TiAlB4 in P6/mmm, -1.5% biaxial strain in the (11-20) plane; DFT (r2SCAN); computed band gap E_g: 0.00 eV
S4SeTeTi3 in P3m1, pressure: 2 GPa; HSE06+D3(BJ); computed band gap E_g: 0.00 eV
Pd3SnSSe4 in P3m1; r2SCAN+rVV10; computed band gap E_g: 0.00 eV
Al2BaO8Sn2 in P-3; LDA+U; computed band gap E_g: 2.64 eV
Hg2KSb2Tl in P-3m1; DFT (PBEsol); computed band gap E_g: 0.00 eV
CaPtSe3 in P6_3/mmc; DFT (r2SCAN); computed band gap E_g: 0.00 eV
Al2In2Li4S5Se3 in P1; DFT (PBEsol); computed band gap E_g: 2.53 eV
MoRu3Si2 in P4/mmm; hybrid DFT (HSE06); computed band gap E_g: 0.00 eV
Ga3AlPAs3 in P3m1, +2% biaxial strain in the (10-10) plane, other dimensions held; hybrid DFT (HSE06); computed band gap E_g: 1.50 eV
In4Pb in P-3m1; DFT (PBEsol); computed band gap E_g: 0.00 eV
Te4Ti3 in P6_3/m; rMS-RPBEl; computed band gap E_g: 0.00 eV
USi3 in Pm-3m; LDA (VWN); computed band gap E_g: 0.00 eV [lab value: band gap 0 eV (cubic, metallic, no gap)]
FePbSn in Ima2, (110)-layered antiferromagnetic order; hybrid DFT (HSE06) (remark: doubtful: the cell isn't fully relaxed); computed band gap E_g: 0.00 eV
Cs2F6Sn in Fm-3m; evGW@r2SCAN; computed band gap E_g: 11.43 eV
gamma-InSe in R3m, +2.4% biaxial strain in the (10-10) plane; GW (G0W0 from r2SCAN); computed band gap E_g: 1.45 eV [lab value: unstrained InSe (γ, R3m): band gap 1.25 eV (single crystal, 298 K, PL peak energy, exfoliated multilayer flake about 20 nm thick, photoluminescence)]
AlIn5N3P3 in P3m1; DFT (PBEsol); computed band gap E_g: 0.00 eV